DFT results

compound	space group	case	functional	remark	computed Eg^dir [eV]	measured
H2SeO4	P212121	-	HSE06@PBE	-	5.727	-
InAlN2	Pmc21	+0.8% biaxial strain in the (001) plane	HSE06@PBE	-	2.289	Al0.5In0.5N (alloy, wurtzite, P63mc): optical gap 2.56 eV (film, sputtered on sapphire, degenerate n-type 10^20-10^21 cm-3, Burstein-Moss shifted)
Ruddlesden–Popper Li2SrNb2O7	Cmcm, #63	-	DFT-PBEsol	doubtful: the cell may not be fully relaxed	1.773	-
AlB5N6	Amm2, #38	at 6 GPa	rev-vdW-DF2	-	2.644	-
MgScGaO4	R3m	+3% biaxial strain in the (0001) plane, other dimensions held	DFT-r2SCAN	-	3.633	-
Ba2SrPbHf4O12	I4/mmm, #139	uniaxially strained by -1.6% along [100]	HSE06@PBE	-	5.490	-
AlTaO4	C2/m, #12	uniaxially strained by +4.5% along [010]	DFT (LDA)	-	4.093	-
Ge5Si3	P3m1, #156	-	DFT-HSE06	-	0.918	-